Calculated properties

Zr segregant at the coincidence interface between Cu(111) and β-Si₃N₄(0001) (solute replacing the most open Cu atom, one per 0.50 nm², 9:1 surface-cell coincidence, 0° rotation, strain on Si₃N₄ -0.3% and -0.3%) was studied in DFT-r2SCAN (remark: not checked against measurements; an idealized interface, with no sites tried inside the Si3N4; the solute relaxes over 1 Å off that site), where its segregation energy relative to a substitutional site in bulk Cu (negative = favorable segregation) equals -1.07 eV.
Within DFT-r2SCAN, Ge at the Σ9 (221)[1-10] symmetric tilt grain boundary in fcc Cu (substituting for Cu 2.2 Å from the boundary plane, one solute atom per 0.77 nm²) (remark: this method missed its lab check) is found to have a segregation energy relative to a substitutional site in bulk Cu (negative = favorable segregation) of -0.11 eV.
Zr at the coincidence interface of Cu(111) with Ti-terminated TiN(111) (substituting on the most compressed Cu site, one solute atom per 0.66 nm², matched at 4:3 surface cells, rotated by 30°, TiN strained by -2.4% and -2.4%) was studied in DFT-r2SCAN (remark: not checked against measurements; an idealized interface, with no sites tried inside the TiN), where its segregation energy relative to a substitutional site in bulk Cu (negative = favorable segregation) equals -0.07 eV.
In at the Cu(111)/TaN(0001) coincidence interface with Ta-terminated WC-type TaN (1 solute per 0.66 nm², 4:3 surface unit cell match, twist angle 30°, TaN strain -0.6% and -0.6%) was studied in DFT-r2SCAN (remark: not checked against measurements; an idealized interface, with no sites tried inside the TaN), where its impurity segregation energy from substitutional solution in bulk copper, energetically most favourable site (negative if bound) equals -0.07 eV.
Within DFT-r2SCAN, Al at the coincidence-type interphase boundary between (111)-oriented Cu and (0001)-oriented, Ta-terminated trigonal Ta₂N (on the most strongly compressed Cu site, 0.72 nm²/solute, 13:9 matched surface cells, rotated 13.9°, Ta₂N strained by -1.2%/-1.2%) (remark: not checked against measurements; an idealized interface, with no sites tried inside the Ta2N) is found to have a segregation energy relative to a substitutional site in bulk Cu (negative = favorable segregation) of 0.21 eV.
Within DFT-PBEsol, Cl at the coincidence interface of Cu(111) with C-terminated 3C-SiC(-1-1-1) (one solute atom per 0.72 nm², matched at 13:9 surface cells, rotated by 13.9°, SiC strained by -1.4% and -1.4%) (remark: not checked against measurements; an idealized interface, with no sites tried inside the SiC) is found to have an impurity segregation energy from substitutional solution in bulk copper, energetically most favourable site (negative if bound) of -0.75 eV.
nickel at the coincidence interface joining Cu(111) to bcc Ta(110) (one solute per 0.78 nm² of interface, lattice-matched at 14:10 surface cells with a 10.2° twist, mismatch strain of 3.1% and -2.7% taken up by Ta) was studied in DFT-r2SCAN (remark: not checked against measurements; an idealized interface, with no sites tried inside the Ta), where its impurity segregation energy from substitutional solution in bulk copper, energetically most favourable site (negative if bound) equals -0.29 eV.
interfacial Mn at coincident Cu(111)/w-AlN(0001) (Al-terminated) (on the most strongly compressed Cu site, 0.72 nm²/solute, 13:9 matched surface cells, rotated 13.9°, AlN strained by -2.2%/-2.2%) was studied in DFT-r2SCAN (remark: not checked against measurements; an idealized interface, with no sites tried inside the AlN), where its segregation energy relative to a substitutional site in bulk Cu (negative = favorable segregation) equals 0.09 eV.
Within DFT-r2SCAN, Zn-segregated Cu(111)/Ru(0001) coincidence interface (substituting on the most open Cu site, one solute atom per 0.72 nm², matched at 13:12 surface cells, rotated by 16.1°, Ru strained by -2.7% and -2.7%) (remark: not checked against measurements; an idealized interface, with no sites tried inside the Ru) is found to have a segregation energy relative to a substitutional site in bulk Cu (negative = favorable segregation) of -0.08 eV.
Within DFT-PBEsol, Ru at the Cu(111)/α-quartz SiO₂(0001) coincidence interface with O-terminated SiO₂ (1 solute per 0.66 nm², 4:1 surface unit cell match, twist angle 0°, SiO₂ strain 2.8% and 2.8%) (remark: not checked against measurements; an idealized interface, with no sites tried inside the SiO2) is found to have an impurity segregation energy from substitutional solution in bulk copper, energetically most favourable site (negative if bound) of -0.09 eV.
Al at the coherent Cu(111)–2 ML h-BN interface (solute replacing the most open Cu atom, one per 0.66 nm², 1:1 surface-cell coincidence, 0° rotation, strain on BN 0.7% and 0.7%) was studied in r²SCAN+rVV10 (remark: not checked against measurements; an idealized interface, with no sites tried inside the BN), where its segregation energy relative to a substitutional site in bulk Cu (negative = favorable segregation) equals -0.09 eV.